Calculated properties

Ruddlesden–Popper Sr₄Ru₃O₁₀ (001) [No. 64], terminated by 3 O, with Sr₄Ru₃O₄ beneath by r²SCAN -> change in distance of the outermost O atoms from the slab midplane on relaxation -0.11 Å
α-alumina, Hf dopant on an Al site (Hf_Al) by HSE06 (remark: some electrons of Hf_Al(-2) may be the host's own) -> defect magnetic moment μ in the q = -2 state 1 Bohr magnetons
GaAl₃N₄ [No. 31], Ga vacancy (V_Ga), at the chemical potential limit most favorable to the defect by r²SCAN with HSE06 band edges -> defect formation energy at the valence band maximum (q = +3) 5.67 eV, defect formation energy at the valence band maximum (q = -2) 11.53 eV, defect formation energy at the valence band maximum (q = -3) 14.73 eV
tetradymite (Bi₂Te₂S), S vacancy hopping, ion charge: -2, path: the easiest by HSE06 on a learned potential's paths -> E_m 1.45 eV